| Formula | Space group | System | Method | Remark | Result |
|---|---|---|---|---|---|
| AuMgSm(112̄1) | P6̄2m | - | the study of adsorption in HSE06 (starting from r2SCAN's structures) | - | adsorption energy E_ads of H at the HSE06 level -0.949 eV |
| As₂CuSrZn | P3m1 | no spin | r2SCAN+rVV10 | - | computed band-gap energy 0.0 eV |
| Ba₂HfO₄ | I4/mmm | - | HSE06 | - | volume 17 Å³/atom |
| AlCuMg | Imma | - | r²SCAN | - | volume 16 Å³/atom |
| Mg₃Rh₄Sn | Im3̄m | - | r²SCAN | - | volume 15 Å³/atom |
| beta-Sn2P2O7 | P-1 | - | HSE06 | - | computed band-gap energy 4.4 eV |
| CGe₃Y₅(112̄0) | P6₃/mcm | - | r2SCAN+rVV10 | - | WF 4.0 eV |
| Al₃ErNi₂ | P6/mmm | Cᵢ defect | r²SCAN | 4f moments left out | binding energy of a single interstitial C atom -1.45 eV; volume change on inserting one C atom 7.1 Å³; Δμ_tot of the cell upon incorporation of a single C atom 0.00 Bohr magnetons |
| F₄₈Ga₈RhTa₇ | P1 | - | r²SCAN | - | computed band-gap energy 2.3 eV |
| Co₅GaY₅ | Cmcm | neutral V_Y defect, Y-rich | r²SCAN | - | E_f 2.4 eV |
| ordered Mg₀.₅Zn₀.₅Se | P4̄m2 | - | r2SCAN+rVV10 | - | volume 24 Å³/atom |
| Cd₂₄Hg₇TaTe₃₂ | P4̄2m | - | r2SCAN+rVV10 | the magnetic order is undecided | net magnetic moment μ 0.0 Bohr magnetons per atom |